Gd$_{4}$Zn$_{5}$Ge$_{6}$ in Cmc2$_{1}$
functional: r2SCAN
average QTAIM charge of Gd: 1.53 e
average QTAIM charge of Zn: 0.12 e
average QTAIM charge of Ge: -1.12 e

C10H16Br4Se in C2/c
functional: r2SCAN+rVV10
average QTAIM charge of C: -0.03 e
average QTAIM charge of H: 0.05 e
average QTAIM charge of Se: 0.67 e
average QTAIM charge of Br: -0.29 e

diniobium nitride in Pnnm
functional: r2SCAN
average QTAIM charge of Nb: 0.88 e
average QTAIM charge of N: -1.76 e

Ta4GaC2As in P-6m2
functional: r2SCAN
average QTAIM charge of Ta: 1.50 e
average QTAIM charge of Ga: -0.76 e
average QTAIM charge of C: -2.02 e
average QTAIM charge of As: -1.19 e

CoRuAl$_{2}$ in P4/mmm
functional: r2SCAN
average QTAIM charge of Co: -1.34 e
average QTAIM charge of Ru: -2.70 e
average QTAIM charge of Al: 2.02 e

MnCu$_{4}$Zn$_{15}$ in P4/mmm
functional: r2SCAN
average QTAIM charge of Mn: 0.43 e
average QTAIM charge of Cu: -0.19 e
average QTAIM charge of Zn: 0.02 e

KPdF$_{6}$ in R$\bar{3}$m
functional: r2SCAN
average QTAIM charge of K: 0.93 e
average QTAIM charge of Pd: 2.07 e
average QTAIM charge of F: -0.50 e

Pt$_{5}$Cu in C2/m
functional: r2SCAN
average QTAIM charge of Pt: -0.09 e
average QTAIM charge of Cu: 0.45 e

Sc$_{5}$Co$_{2}$Pt in I4/mcm
functional: r2SCAN
average QTAIM charge of Sc: 1.42 e
average QTAIM charge of Co: -1.96 e
average QTAIM charge of Pt: -3.16 e

Ca$_{2}$Pd$_{2}$Sn$_{3}$ in C2/m
functional: r2SCAN
average QTAIM charge of Ca: 1.38 e
average QTAIM charge of Pd: -1.03 e
average QTAIM charge of Sn: -0.23 e

Ba$_{2}$IrO$_{4}$ in P2$_{1}$/c
functional: r2SCAN
average QTAIM charge of Ba: 1.59 e
average QTAIM charge of Ir: 1.45 e
average QTAIM charge of O: -1.15 e

KFeAlH$_{6}$ in P312
functional: r2SCAN
average QTAIM charge of K: 0.83 e
average QTAIM charge of Fe: 0.42 e
average QTAIM charge of Al: 2.36 e
average QTAIM charge of H: -0.60 e